DFT results

- InGaZnO4 in the amorphous phase, H atom (neighbours Zn at 1.69 Å (which has 4 O), Ga at 2.18 Å (4 O); nearest O at 2.23 and 2.27 Å) at interstitial H (charge 0; as H on metal; nearest metals Zn at 1.7 Å, Ga at 2.2 Å, Zn at 2.8 Å, Ga at 2.8 Å and Ga at 3.0 Å): HSE06 on r2SCAN geometries (remark: a learned potential made the glass; this form is never the stable one in HSE06) A_iso(¹H) 870 MHz, smallest-magnitude principal value of the ¹H hyperfine tensor 867 MHz, middle eigenvalue of the ¹H hyperfine matrix (ordered by magnitude) 871 MHz, principal hyperfine parameter Aii of ¹H (largest in magnitude) 872 MHz